Computed values

Ag3P11 [Cm] (at 300 K) was studied in r2SCAN, where its cubic-to-harmonic force ratio in percent at classical thermal displacements equals 17, its 4ph percentage of the scattering rate of heat-carrying modes equals 8 and its tunnelling contribution as a percentage of thermal conductivity equals 6.